Simulation summary

[r²SCAN] SrIn2O4 in Pnma, (001) surface: semilocal ionization energy = 6.02 eV, CBM depth below vacuum (semi-local functional) = 3.43 eV
[r²SCAN] Co₂Ir in Cm: volume = 12 Å3/atom
[r²SCAN] Hf3Ni7 in P-1, (001) surface, no spin: E_surf = 2.3 J m-2
[the study of a defect (r2SCAN+rVV10, against HSE06's band edges)] Ge₂As₂Se₅ in P-3m1, Cuᵢ: defect formation energy E_f (EF at midgap, most favorable chemical potentials) = 0.70 eV, midgap interstitial formation energy E_form relative to the elemental phase = 0.36 eV
[r2SCAN+rVV10] HgSn₃SbP in Imm2: rigidity modulus = 21 GPa, Young modulus = 55 GPa
[r2SCANh] Bi₃InO₆ in R-3, without spin polarization: volume = 17 Å3/atom
[vdW-DF3-opt2] Sn2Te3 in Pnma: ρ = 6.38 g cm⁻³, energy relative to the most stable decomposition products = 65 meV atom⁻¹, electronic density of states at the Fermi level N(EF) = 0.21 per eV per atom
[r²SCAN] Ir₂ZnSi in P4/mmm, (103) face: E_surf = 1.6 J m-2
[a learned potential, on slabs that it relaxed and DFT didn't] Zr₄GeC₂ in Cmcm: average surface energy of the equilibrium crystal shape from slabs relaxed with a machine-learned potential rather than DFT = 2.198 J m-2, percentage area of the dominant form in the equilibrium habit, from slabs optimised with a machine-learned interatomic potential and not DFT = 45 %, flatness of the equilibrium crystal shape from slabs relaxed with a machine-learning potential rather than DFT = 1.01, elongation of the Wulff construction from slabs optimized with a machine learning interatomic potential but not with DFT = 1.06, sphericity of the equilibrium crystal shape from slabs relaxed with a machine-learning potential rather than DFT = 0.92
[r²SCAN] CaZn₂Ga in Pnma: enthalpy of formation = -0.4 eV/atom
[r²SCAN] In₂TeSe₂ in I4₁md, (211) face: E_surf = 0.4 J m-2
[derived from HSE06, and from a hydrogen-like model (on r2SCAN+rVV10's band mass), and from the study of a defect (r2SCAN+rVV10, against HSE06's band edges)] Sr3Ga2As4 in C2/c, C on As's site: E_f(ionized C, EF = E_VBM) = 2.98 eV
[PBE0] Li₂ZnF₄ in P4₁22: total magnetic moment per atom = 0.0 μB/atom
[r²SCAN] Nd₂Nb₃Si₄ in Pnma: B0 = 132 GPa
[r²SCAN] HoPtSb in F-43m: B0 = 112 GPa
[r²SCAN] MnSc2S4 in Fd-3m: rigidity modulus = 30 GPa, Young modulus = 79 GPa